Simulation summary

## InB3N4 (space group Cm), +1% biaxial (001) strain at constant perpendicular cell length
r2SCAN meta-GGA results
mean nearest-neighbor separation: 1.578 Å
min. N–1NN distance: 1.473 Å
d_max from N to its first coordination shell: 1.618 Å

## YScIn2N4 (space group C2/m), +2.4% biaxial (001) strain at constant perpendicular cell length
r2SCAN meta-GGA results
mean nearest-neighbor separation: 2.314 Å
min. In–1NN distance: 2.300 Å
d_max from In to its first coordination shell: 2.450 Å

## Pb2MgN6C6O6 (space group R-3), on the lattice of Ba2MgN6C6O6
HSE06 hybrid DFT results
mean nearest-neighbor separation: 1.479 Å
average Pb-site bond length (9 nearest neighbors): 2.853 Å

## ordered Hg0.8Cd0.2Se0.2Te0.8 (space group R3m), +3.6% shear deformation between [11-20] and [0001]
r2SCAN meta-GGA results
mean nearest-neighbor separation: 2.790 Å
min. Te–1NN distance: 2.821 Å
d_max from Te to its first coordination shell: 2.854 Å

## Cu5Sn (space group R32), cell parameters taken from Cu5Ge
r2SCAN meta-GGA results
mean nearest-neighbor separation: 2.530 Å
average Sn-site bond length (12 nearest neighbors): 2.577 Å

## Zr2ReRh (space group P4/mmm), cell parameters taken from Zr2FeRh
r2SCAN meta-GGA results
mean nearest-neighbor separation: 2.800 Å
average Re-site bond length (8 nearest neighbors): 2.793 Å

## Hg3Zn2S4Te (space group R3m), on the lattice of Cd3Zn2S4Te
r2SCAN meta-GGA results
mean nearest-neighbor separation: 2.448 Å
average Hg-site bond length (4 nearest neighbors): 2.568 Å

## YHf2NbO8 (space group I-4), cell parameters taken from ScHf2NbO8
HSE06 hybrid DFT results
mean nearest-neighbor separation: 1.977 Å
average Y-site bond length (4 nearest neighbors): 2.213 Å

## Hg2Mg2S3Se (space group Pmm2), on the lattice of Cd2Mg2S3Se
HSE06 hybrid DFT results
mean nearest-neighbor separation: 2.493 Å
average Hg-site bond length (4 nearest neighbors): 2.580 Å

## NH4I (space group Imm2), cell parameters taken from NH4At
r2SCAN meta-GGA results
mean nearest-neighbor separation: 1.286 Å
average I-site bond length (4 nearest neighbors): 2.738 Å

## ordered Mg0.25Zn0.75S0.5Se0.5 (space group P3m1), cell parameters taken from CdZn3S2Se2
r2SCAN meta-GGA results
mean nearest-neighbor separation: 2.410 Å
average Mg-site bond length (4 nearest neighbors): 2.491 Å

## ZnS (zinc(II) sulfide) (space group P3m1), +3.6% shear deformation between [0001] and [1-100]
r2SCAN meta-GGA results
mean nearest-neighbor separation: 2.329 Å
min. Zn–1NN distance: 2.326 Å
d_max from Zn to its first coordination shell: 2.343 Å

## In2Al4P5As (space group P3m1), cell parameters taken from In2Al4P5Sb
r2SCAN meta-GGA results
mean nearest-neighbor separation: 2.441 Å
average As-site bond length (4 nearest neighbors): 2.533 Å

## Rb2Pt3Te4 (space group Fmmm), cell parameters taken from Cs2Pt3Te4
r2SCAN meta-GGA results
mean nearest-neighbor separation: 2.909 Å
average Rb-site bond length (15 nearest neighbors): 4.049 Å

## wurtzite zinc monoxide (space group P6_3mc), +2.4% biaxial (10-10) strain at constant perpendicular cell length
HSE06 hybrid DFT results
mean nearest-neighbor separation: 2.005 Å
min. Zn–1NN distance: 2.005 Å
d_max from Zn to its first coordination shell: 2.021 Å

## InSnBi (space group F-43m), cell parameters taken from AgSnBi
DFT (PBEsol) results
mean nearest-neighbor separation: 2.957 Å
average In-site bond length (8 nearest neighbors): 2.957 Å

## ordered TiS0.4Se1.2Te0.4 (space group P3m1), +2% biaxial (0001) strain at constant perpendicular cell length
r²SCAN+rVV10 results
mean nearest-neighbor separation: 2.558 Å
min. Se–1NN distance: 2.525 Å
d_max from Se to its first coordination shell: 2.596 Å

## B2 CoHf (space group Pm-3m)
r2SCAN meta-GGA results
remark: not the ground state; doubtful
mean nearest-neighbor separation: 2.746 Å

## ordered Sc0.5In0.25Al0.25N (space group P3m1), cell parameters taken from Sc2GaAlN4
HSE06 hybrid DFT results
mean nearest-neighbor separation: 1.974 Å
average In-site bond length (4 nearest neighbors): 2.085 Å

## CaAuAl (space group P-62m), cell parameters taken from CaCuAl
r2SCAN meta-GGA results
mean nearest-neighbor separation: 2.772 Å
average Au-site bond length (9 nearest neighbors): 2.845 Å

## CsCl2 (space group I4/mmm), -1.5% uniaxial strain along [100], other dimensions held
r2SCAN meta-GGA results
mean nearest-neighbor separation: 2.788 Å
min. Cl–1NN distance: 2.174 Å
d_max from Cl to its first coordination shell: 2.753 Å

## Cs2MoOF5 (space group I4mm), -3.6% biaxial (001) strain at constant perpendicular cell length
HSE06 hybrid DFT results
mean nearest-neighbor separation: 2.169 Å
min. Mo–1NN distance: 1.688 Å
d_max from Mo to its first coordination shell: 1.688 Å

## FeSi (space group Pm-3m), +2% biaxial strain in the (111) plane, other dimensions held
r2SCAN meta-GGA results
mean nearest-neighbor separation: 2.361 Å
min. Si–1NN distance: 2.361 Å
d_max from Si to its first coordination shell: 2.403 Å

## Mn2P (dimanganese phosphide) (space group I4/mcm), +2.4% shear deformation between [001] and [110]
r2SCAN meta-GGA results
mean nearest-neighbor separation: 2.248 Å
min. P–1NN distance: 2.244 Å
d_max from P to its first coordination shell: 2.404 Å

## M'-type gadolinium orthotantalate, +1.5% shear deformation between [010] and [100]
DFT (PBEsol) results
mean nearest-neighbor separation: 1.981 Å
min. Gd–1NN distance: 2.306 Å
d_max from Gd to its first coordination shell: 2.529 Å

## SnSb2S2Te2 (space group R3m), +2.4% strain along the [1-100] axis, no transverse cell relaxation
r²SCAN+rVV10 results
mean nearest-neighbor separation: 2.811 Å
min. Sn–1NN distance: 2.923 Å
d_max from Sn to its first coordination shell: 3.371 Å

## Sb2SSeTe (space group P2_1/m), +3% biaxial (010) strain at constant perpendicular cell length
r²SCAN+D3(BJ) results
mean nearest-neighbor separation: 2.676 Å
min. Sb–1NN distance: 2.500 Å
d_max from Sb to its first coordination shell: 3.348 Å

## ZrNi5 (space group Cmmm), cell parameters taken from TiNi5
r2SCAN meta-GGA results
mean nearest-neighbor separation: 2.427 Å
average Zr-site bond length (12 nearest neighbors): 2.537 Å

## ordered Hg0.5Zn0.5Se (space group I-42d), cell parameters taken from CdZnSe2
DFT (PBEsol) results
mean nearest-neighbor separation: 2.486 Å
average Hg-site bond length (4 nearest neighbors): 2.641 Å

## Ta3In (space group P4/mmm), +2.4% strain along the [001] axis, no transverse cell relaxation
r2SCAN meta-GGA results
mean nearest-neighbor separation: 2.882 Å
min. In–1NN distance: 3.010 Å
d_max from In to its first coordination shell: 3.432 Å

## Au2AgPd2Sn (space group P-4m2), cell parameters taken from Au2AgIn2Sn
r2SCAN meta-GGA results
mean nearest-neighbor separation: 2.823 Å
average Pd-site bond length (10 nearest neighbors): 3.087 Å

## Ti3Cu (space group Pm-3n), cell parameters taken from Ti3Pd
r2SCAN meta-GGA results
mean nearest-neighbor separation: 2.595 Å
average Cu-site bond length (12 nearest neighbors): 2.818 Å